Simulation summary

r2SCAN+rVV10 predicts that a nanosheet of Pt2SSe3 [Pm, no. 6] (1 layer) has an energy of cleavage of 0.4 J m-2.
r2SCAN+D3(BJ) predicts that a nanosheet of Ti2Sn3S6Se4 [C2/m, no. 12] (2 layers) has an energy of cleavage of 0.3 J m-2.
r2SCAN+rVV10 gives a sheet of CoCl3 [P-31m] (2 layers) an energy of cleavage of 0.2 J m-2.
rVV10 predicts that a sheet of SbSeCl [P3m1] (4 layers) has an energy of cleavage of 0.4 J m-2.
r2SCAN+D3(BJ) predicts that a nanosheet of AsS2 [C2, no. 5] (1 layer) has an energy of cleavage of 0.3 J m-2.
r2SCAN+D3(BJ) gives a nanosheet of HfSeTe [Cm, no. 8] (2 layers) an energy of cleavage of 0.3 J m-2.
r2SCAN+rVV10 predicts that a nanosheet of MnPt3O8 [R-3m, no. 166] (2 layers) (remark: not the ground state) has an energy of cleavage of 0.4 J m-2.
HSE06+D3 predicts that a nanosheet of Sb2AsS2 [C2/m, no. 12] (3 layers) has an energy of cleavage of 0.4 J m-2.